compound, space group, functional, result
trigonal PtSnS₂Se₂, "P3m1, #156", B3LYP, calculated smallest valence-to-conduction band gap at the same k-point 2.114 eV
rhombohedral BiSbS₃, "R3m, #160", PBE+D3(BJ), calculated Eg 0.39 eV